Calculated properties

At the rev-vdW-DF2 level, the reaction CH3CH(CH3)NCH2* → CH3CH(CH3)NCH* + H* on Al/Co-terminated CoAl(110) (remark: not checked against measurements) shows a ΔE_rxn (species adsorbed separately) of -0.55 eV.
At the HSE06-D3(BJ)//r2SCAN+rVV10 level, the reaction [C2H3O2]* + MoCl5 → Cl* + [C2H3O2]MoCl4* at a full inhibitor layer of acetic acid (bound by AcOH + OH* → C2H3O2* + H2O; 3.9 per nm²), less one molecule per cell, on amorphous Ta2O5 with 4.7 OH/nm² (surface cell area 1.27 nm²) (remark: not checked against measurements; in the adsorbed product the ligand only bridges to the surface; one patch of a glass that a learned potential made; other bonds change too; the slab has a lower form) shows a reaction energy from the separated reactants to the adsorbed products of -1.58 eV.
At the r2SCAN on r2SCAN+rVV10 geometries level, the reaction Si-CH3 + H2O → Si-OH + CH4 of one molecule with one Si-CH3 bond in organosilicate glass (SiCOH) with one methyl group to three Si (modelled as Si30C10O55H30) (lowest found in a search over such bonds) (remark: the same calculation in r2SCAN+rVV10 missed its lab check on reaction energies; the glass is a bond-switching model) shows a ΔE_rxn (vs. free molecule + empty glass, by-product removed to the gas phase, negative = favourable) of -1.52 eV.
At the RPBE//rev-vdW-DF2 level, the reaction SiOC(CH3)(CHC(CH3)(O))* → acac* + Si* on Mo(111) (acac: acetylacetonate) (remark: not checked against measurements) shows a ΔE_rxn (species adsorbed separately) of -0.72 eV.
According to r2SCAN+rVV10//rev-vdW-DF2, the surface reaction CCHCCO_ads → CCHC_ads + CO_ads over Ru(10-15) (remark: not checked against measurements) has a ΔE_rxn (species adsorbed separately) of -0.84 eV.
At the RPBE//r2SCAN+rVV10 level, the reaction CH3S* → CH3* + S* at a full inhibitor layer of methanethiol (bound by MeSH → CH3S* + ½ H2; 6.2 per nm²) on clean TiN(100) (surface cell area 1.78 nm²) (remark: r2SCAN+rVV10 missed its lab check on layers' densities and losses; the products may lie far above their lowest places) shows a reaction energy to the adsorbed products of 1.22 eV.
At the rev-vdW-DF2//r2SCAN+rVV10 level, the reaction Ru(EtCp)2 → C14H17Ru* + H* (by C-H scission; Ru(EtCp)2 = bis(ethylcyclopentadienyl)ruthenium) at a full inhibitor layer of acetic acid (bound by AcOH + OH* → C2H3O2* + H2O; 5.7 per nm²) on wurtzite-structure (B4) CoO(0001) with 5.7 bridging OH per nm², standing in for the native oxide of cobalt (surface cell area 1.40 nm²) (remark: not checked against measurements; this method nearly closes the oxide's gap) shows a reaction energy from the separated reactants to the adsorbed products of 1.86 eV.
At the rev-vdW-DF2 level, the reaction SiCl4* → SiCl3* + Cl* on Si-terminated tetragonal MoSi2(112) precovered with 12.1 O per nm² (1.24 nm² cell) (remark: not checked against measurements; the surface itself rearranges; the layer rearranges into a lower form than its reference; the layer has a lower arrangement that the search missed; may include a further rebuilding of the surface) shows a ΔE_rxn (species adsorbed separately) of -0.41 eV.
According to r2SCAN+rVV10//rev-vdW-DF2, CHCHCH* → C2H2* + CH* on Al-terminated θ-CuAl2(001) (remark: not checked against measurements) has a ΔE_rxn (species adsorbed separately) of -0.09 eV.
According to ωB97M-V//r2SCAN+rVV10, the reaction O-H* + Mo(MeCp)(CO)2(NO) → O-Mo(CO)2(NO)* + MeCpH (Mo(MeCp)(CO)2(NO) = dicarbonyl(methylcyclopentadienyl)(nitrosyl)molybdenum) at a full inhibitor layer of (dimethylamino)trimethylsilane (bound by SiMe3(NMe2) + H* → SiC3H9* + C2H7N; 2.7 per nm²), less one molecule per cell, on amorphous Al2O3 with 7.2 OH per nm² (1.11 nm² cell) (remark: not checked against measurements; one patch of a glass that a learned potential made; the slab has a lower form) has a reaction energy from the separated reactants to the adsorbed products of 0.55 eV and an energy of the separated products relative to the separated reactants of 1.29 eV.
According to optB88-vdW//r2SCAN+rVV10, the reaction SiMe2(NMe2)2 → SiMe2(NMe2)* + NMe2* (SiMe2(NMe2)2 = bis(dimethylamino)dimethylsilane) on pristine Pt(111) (surface cell area 1.07 nm²) (remark: not checked against measurements; its electronic state is in doubt) has an energy of the adsorbed products relative to the separated reactants, with surface annealing of -2.11 eV.
At the optB88-vdW//rev-vdW-DF2 level, CH2NC* dissociation into CH2* + CN* on the nitrogen-terminated (10-11) surface of ε-TaN (remark: not checked against measurements) shows a ΔE_rxn (species adsorbed separately) of -0.86 eV.
According to RPBE//rev-vdW-DF2, the SiH3CH2CHCH2* → CH2CHCH2* + SiH3* step on the Si-terminated IrSi(011) surface, indexed with b < a < c (remark: not checked against measurements; a pose with a barely broken bond is lower) has a ΔE_rxn (species adsorbed separately) of -1.17 eV.
At the HSE06-D3(BJ)//r2SCAN+rVV10 level, the reaction N-H* + RuCp2 → N-Ru(C5H5)* + CpH (RuCp2 = bis(cyclopentadienyl)ruthenium) on β-Si3N4(0001) with 6.0 OH and 6.0 NH per nm² (1.50 nm² cell) (remark: not checked against measurements; a structure isn't fully relaxed; the slab has a lower form) shows a reaction energy from the separated reactants to the adsorbed products of 1.78 eV, an energy of the separated products relative to the separated reactants of 2.16 eV and a gaseous product desorption energy of 0.38 eV.
At the rev-vdW-DF2 level, AlH3Cl* dissociation to AlH2Cl* + H* on the RhAl(110) surface exposing both Al and Rh (remark: this method puts whole depositions too far uphill) shows a ΔE_rxn (species adsorbed separately) of -0.47 eV.
At the rev-vdW-DF2//r2SCAN+rVV10 level, the reaction O-H* + ZrCl4 → O-ZrCl3* + HCl on amorphous SiO2 with 4.1 OH/nm² (surface cell area 1.45 nm²) (remark: not checked against measurements; one patch of a glass that a learned potential made; the slab has a lower form) shows a reaction energy from the separated reactants to the adsorbed products of -0.81 eV, an energy of the separated products relative to the separated reactants of -0.41 eV and a gaseous product desorption energy of 0.40 eV.
At the rev-vdW-DF2//r2SCAN+rVV10 level, the reaction Mo(C6H6)2 → C12H11Mo* + H* (by C-H scission) on amorphous WO3 with 4.1 OH/nm² (model of the native oxide on W) (surface cell area 1.46 nm²) (remark: not checked against measurements; a structure isn't fully relaxed; one patch of a glass that a learned potential made; the path was followed in a higher electronic state) shows a reaction energy from the separated reactants to the adsorbed products of -0.08 eV.
At the optB88-vdW//r2SCAN+rVV10 level, the reaction NH2* + BuSH → SBu* + NH3 (BuSH = butanethiol) on amorphous Si2N2O (1.7 NH2/nm², 3.4 OH/nm², 3.4 NH/nm²) (surface cell area 1.18 nm²) (remark: not checked against measurements; its edge-sharing tetrahedra may be unusually reactive; one patch of a glass that a learned potential made; the gaseous product is hardly bound there; the slab has a lower form) shows a reaction energy from the separated reactants to the adsorbed products of -0.44 eV.
According to r2SCAN+rVV10, the reaction [S]* + Hf(MeCp)2Me(OMe) → Me* + [S]Hf(MeCp)2(OMe)* (Hf(MeCp)2Me(OMe) = methoxo(methyl)bis(methylcyclopentadienyl)hafnium) at a full inhibitor layer of butanethiol (bound by BuSH → C4H9* + S* + ½ H2; 2.7 per nm²) on pristine W(110) (surface cell area 1.48 nm²) (remark: not checked against measurements) has a reaction energy from the separated reactants to the adsorbed products of 0.58 eV and an energy of the separated products relative to the separated reactants of 3.86 eV.
At the r2SCAN+rVV10 level, the reaction Si-O + HF → Si-F + H-O of one molecule with one Si-O bond in Hf2Si2O5N2 glass (attack on Si bonded to 2 O and 2 N at one representative 1.68 Å bond, displacing O bonded to 1 Si and 2 Hf at 92° and 127° to the breaking bond) (remark: this method missed its lab check on reaction energies; a learned potential made the glass; other bonds change too; the search is unsure in glasses with a metal; the attacked bond doesn't fully break) shows a Δ_rE relative to the infinitely separated molecule and glass, negative if exoergic of -0.31 eV.
At the rev-vdW-DF2//r2SCAN+rVV10 level, the etch step (*Si)2(*SiCl)GeCl → the surface without it + GeCl2(g) (GeCl2 leaving, with its neighbour's Cl; Ge in place of the reacting Si atom) on silicon (100)-(2×1) with a single chlorine on each dimer atom (1.18 nm² supercell) (remark: r2SCAN+rVV10 missed its lab check on desorption; for the first to leave a perfect terrace; other bonds change too) shows a ΔE_rxn including desorption of the products of 4.28 eV.
At the r2SCAN+rVV10//rev-vdW-DF2 level, BHOC(CF3)(CHC(CF3)(O))* → hfac* + BH* on Rh(111) (hfac: hexafluoroacetylacetonate) (remark: not checked against measurements; the slab's lower magnetic state isn't used) shows a ΔE_rxn (species adsorbed separately) of 0.67 eV.
At the r2SCAN+rVV10//rev-vdW-DF2 level, the reaction Ir(acac)(CO)2* + O* → Ir(acac)(CO)* + CO2* on Ir(211) (acac: acetylacetonate) (remark: this method puts whole depositions too far uphill) shows a ΔE_rxn (species adsorbed separately) of 0.77 eV.
At the rev-vdW-DF2 level, Mo(HBr)(NH)* dissociation to Mo(NH)* + HBr* on β-Mo2N(001) (Mo/N termination) (remark: this method puts whole depositions too far uphill; the program warned about an electronic state) shows a ΔE_rxn (species adsorbed separately) of 0.18 eV.